Computed values

Cu₂Na₄PSb (space group #38)
functional: DFT-LDA
remark: doubtful: it includes the strain energy of another functional's geometry
formation energy: -0.3 eV/atom

Ti2VCu (space group P42/mmc)
functional: DFT (PBEsol)
V/N: 14 Å³/atom

InSc₂Zr (space group #123), (001) biaxial strain, ε = +1%
functional: r²SCAN+D3(BJ)-ATM
density of electronic states g(E) within roughly 0.2 eV on either side of the Fermi level: 0.856 states/eV per atom
⟨vF⟩: 3.354 10⁵ m/s
total energy per atom referenced to zero strain: 0.838 meV atom⁻¹
average in-plane stress (tensile positive): 0.655 GPa

Cd₂MgSe₄Zn (space group #6)
functional: DD-RSH-CAM
calculated direct band gap: 2.621 eV